DFT results

Co15O28 (P-1, No. 2) by r2SCAN+U => electron density of states mass 9.2 m_e, effective density of conduction states at 300 K 7e+20 per cm³, distance to the next conduction band of its spin 0.00 eV, hole mass 45 m_e, hole density of states mass 20 m_e, effective density of valence states at 300 K 2.2e+21 per cm³
Al3Ga4InSr2 (P-4m2, No. 115) by r²SCAN => quadrupole coupling size (In) 144 MHz, highest NQR line (In) 24.1 MHz
Li5SbSe4 (Immm, No. 71) by r2SCAN+SOC => r2SCAN gap with the coupling 1.21 eV
BiPd6Ba12 (Im-3, No. 204) by r²SCAN => nearest neighbours (Pd–Pd) 2.75 Å, nearest neighbours (Ba–Pd) 3.14 Å, nearest neighbours (Ba–Bi) 4.11 Å
PtZrHf (Pnma, No. 62) by r²SCAN => mean Bader charge (Hf) 1.49 e, mean Bader charge (Zr) 1.46 e, mean Bader charge (Pt) -2.95 e
AlZn2Ni3 (P-3m1, No. 164) by r²SCAN => unscreened plasma energy of free electrons 6.61 eV, least unscreened plasma energy over polarisations 6.46 eV, lowest plasmon 16.61 eV, plasmonic quality −ε1/ε2 at 633 nm 0.45, sunlight absorbed by an opaque piece 36 %, daylight through a 10 nm film 39 %
V2CaO6 (C222, No. 21) by r²SCAN => mean Bader charge (Ca) 1.68 e, mean Bader charge (V) 2.27 e, mean Bader charge (O) -1.04 e
InLi5Br8 (F-43m, No. 216) by r2SCAN+rVV10 => distance to the next valence band 0.00 eV